crystal	symmetry	functional	result
strontium rhodium cobalt silicide SrRhCoSi$_2$	I-4m2	r2SCAN	formation enthalpy -0.70 eV/atom
Y3BiTe2	C2/m	PET-OMAD-S (machine-learned potential)	K$_0$ 61 GPa